DFT results

crystal; symmetry; case; method; remark; result
Hf4GaC2Se; P-6m2, #187; -; r2SCAN; -; "average Bader volume of Hf 13.2 Å3; average Bader volume of Ga 24.5 Å3; average Bader volume of C 14.4 Å3; average Bader volume of Se 22.4 Å3"
KLiTiI6; P312, #149; -; r2SCAN+rVV10; -; "average Bader charge of K 0.83 e; average Bader charge of Li 0.90 e; average Bader charge of Ti 1.75 e; average Bader charge of I -0.58 e"
MnSn(PO4)2; P21/m, #11; -; r2SCAN+U; -; mean atomic volume 12.4 Å³ per atom
La3Ni2Cu9; Immm, #71; -; r2SCAN; -; "unscreened free-carrier plasma energy ħω_p 3.53 eV; lowest bare plasma energy over all polarisations 2.64 eV; ħω of the lowest plasmon 12.08 eV; Q_LSP (−ε′/ε″) at 633 nm 0.33; absorptance averaged over the solar spectrum in the opaque limit 38 %; visible light transmittance of a 10 nm film 28 %"
C2H2BrN3Zn; P21/c, #14; -; r2SCAN+rVV10; -; "Zn 3d orbital occupancy per atom 10; barycentre of the filled part of the Zn 3d band referenced to the valence band edge Ev -4.87 eV; C 2p orbital occupancy per atom 2.5; barycentre of the filled part of the C 2p band referenced to the valence band edge Ev -5.31 eV; N 2p orbital occupancy per atom 3.7; barycentre of the filled part of the N 2p band referenced to the valence band edge Ev -4.61 eV"
Ti2CuBi3; P-4m2, #115; -; r2SCAN; metallic, and in good metals electrons carry most of the heat; "bulk-to-shear modulus ratio 1.93; longitudinal acoustic velocity 3.79 km s⁻¹; transverse sound velocity 2.10 km s⁻¹; average acoustic velocity 2.34 km s⁻¹; θD 249 K; minimum lattice contribution to the thermal conductivity 0.57 W/(m K)"
VZn2Al8; C2/m, #12; -; r2SCAN; -; "vanadium 3d density of states at the Fermi energy per eV per vanadium atom 1.06; zinc 3d density of states at the Fermi energy per eV per zinc atom 0.015; aluminum 3p density of states at the Fermi energy per eV per aluminum atom 0.23"
MnNpO4; Cmmm, #65; 237Np Mössbauer resonance; r2SCAN; -; Np isomer shift δ (vs. NpAl2) -44 mm/s
niobium diantimonide; I4/mcm, #140; -; r2SCAN; -; "Vzz at the Nb nucleus -4.94 ×10²¹ V/m²; ηQ(Nb) 0.00; Nb NQCC (absolute value) 38.2 MHz; position of the highest-frequency peak in the niobium NQR spectrum 6.37 MHz; Vzz at the Sb nucleus -12.6 ×10²¹ V/m²; ηQ(Sb) 0.87"
BaCu(CO3)2; P-1, #2; -; r2SCAN+U; -; maximum local spin magnetic moment μ_spin within a sphere 0.72 μ_B
Nb3Mn2Ru; P4/mmm, #123; -; r2SCAN; -; DOS(EF) 0.47 per eV per atom
Ta4CoP; P4/mcc; -; r2SCAN; -; "C11 412 GPa; C12 154 GPa; C13 147 GPa; C33 405 GPa; C44 120 GPa; C66 133 GPa"
Zr2AgZn; P4mm, #99; -; r2SCAN; -; mean atomic volume 19.4 Å³ per atom
Li2MnUCl8; P2/m; -; r2SCAN+U+rVV10 shifted to the HSE06 gap; -; "photon energy hν at the 1 per micron onset of direct absorption 3.16 eV; calculated excess of the optical onset over the energy gap 0.05 eV; photon energy hν at the 10 per micron onset of direct absorption 5.31 eV; α_direct at λ = 589 nm 0.00 per μm; η_max of an ideal 0.5 μm thick solar cell (direct transitions only) 0.6 %"
SrPdPtBi2; P21/m, #11; -; r2SCAN+rVV10; -; ρ × λ (worst axis) 34.2 ×10⁻¹⁶ Ω m²
Ba2HgO2Br2; C2/m, #12; -; r2SCAN+rVV10; -; ΔHf -2.22 eV/atom
RbNa2NbO4; I-42m, #121; -; r2SCAN; -; calculated Eg 4.77 eV
LaRhHg; Cmcm, #63; -; r2SCAN; -; "ε2^inter(3 eV) 16; ε2^inter(5 eV) 7.3"
Ca3ScIn4; P4/mmm, #123; -; r2SCAN; -; "Vzz at the Sc nucleus 1.69 ×10²¹ V/m²; ηQ(Sc) 0.00; Sc NQCC (absolute value) 8.98 MHz; position of the highest-frequency peak in the scandium NQR spectrum 1.92 MHz"
Rb4Np3PuSe8; R-3m, #166; -; r2SCAN+rVV10; -; "fully spin-polarised energy range at the top of the valence band 1.78 eV; opposite-spin CBM relative to the overall CBM 0.81 eV"
PTO; C2/m, #12; -; r2SCAN+rVV10; -; "average Bader charge of Pb 1.42 e; average Bader charge of Ti 2.25 e; average Bader charge of O -1.22 e"
C20H22F4O6S2; C2, #5; -; r2SCAN+rVV10; -; "bulk-to-shear modulus ratio 2.90; longitudinal acoustic velocity 3.56 km s⁻¹; transverse sound velocity 1.73 km s⁻¹; average acoustic velocity 1.95 km s⁻¹; θD 273 K; minimum lattice contribution to the thermal conductivity 0.87 W/(m K)"
Sc2Pd4GaSn; R-3m, #166; -; r2SCAN; -; "scandium 3d density of states at the Fermi energy per eV per scandium atom 0.59; palladium 4d density of states at the Fermi energy per eV per palladium atom 0.25; gallium 4s density of states at the Fermi energy per eV per gallium atom 0.044; gallium 4p density of states at the Fermi energy per eV per gallium atom 0.66; tin 5s density of states at the Fermi energy per eV per tin atom 0.053; tin 5p density of states at the Fermi energy per eV per tin atom 0.38"
Ca3PdCu8; R3m; -; r2SCAN; -; "calcium 3d density of states at the Fermi energy per eV per calcium atom 0.39; palladium 4d density of states at the Fermi energy per eV per palladium atom 0.12; copper 3d density of states at the Fermi energy per eV per copper atom 0.10"
PbYbCuSe3; Cmcm, #63; -; r2SCAN; -; "lead 6s density of states at the Fermi energy per eV per lead atom 0.037; lead 6p density of states at the Fermi energy per eV per lead atom 0.039; ytterbium 5d density of states at the Fermi energy per eV per ytterbium atom 0.052; ytterbium 4f density of states at the Fermi energy per eV per ytterbium atom 1.87; copper 3d density of states at the Fermi energy per eV per copper atom 0.38; selenium 4p density of states at the Fermi energy per eV per selenium atom 0.33"
Li2SbSe3; C2/m, #12; -; r2SCAN; -; "400–700 nm absorption cross section per volume of a sphere in water in the small-particle limit 6.2 μm²/μm³; 700–1350 nm absorption cross section per volume of a sphere in water in the small-particle limit 5.5 μm²/μm³"
La4GeSe2S; Imma, #74; -; r2SCAN+rVV10; -; "average Bader charge of La 1.58 e; average Bader charge of Ge -1.91 e; average Bader charge of Se -1.45 e; average Bader charge of S -1.53 e"
In8Ga6Sn; R-3, #148; -; r2SCAN; -; "energy width ΔE of the hyperbolic window 0.00 eV; average interband contribution to Im(ε) in the 800–2500 nm range 101"
K2NaOI; P4/mmm, #123; -; r2SCAN+rVV10; -; "energy above the ground-state hull 49 meV atom⁻¹; cohesive energy (E_coh) 2.89 eV/atom; calculated density 3.08 g/cm^3; formation energy with SOC -1.428 eV/atom"
TiNiSi-type LaPtSn; -; -; r2SCAN; -; "lanthanum 5d density of states at the Fermi energy per eV per lanthanum atom 0.72; lanthanum 4f density of states at the Fermi energy per eV per lanthanum atom 0.11; platinum 5d density of states at the Fermi energy per eV per platinum atom 0.30; tin 5s density of states at the Fermi energy per eV per tin atom 0.039; tin 5p density of states at the Fermi energy per eV per tin atom 0.67"
LiAgTcBr6; P-31c; -; HSE06; -; calculated lowest direct bandgap 2.20 eV
AgNbTeO6; P-31c, #163; -; r2SCAN; -; "hydrostatic pressure coefficient of the energy gap -83.2 meV/GPa; calculated hydrostatic deformation potential of the gap (dE_g/dlnV) 4.77 eV; calculated logarithmic volume derivative of the minimum direct bandgap 4.41 eV; bulk modulus 57.4 GPa"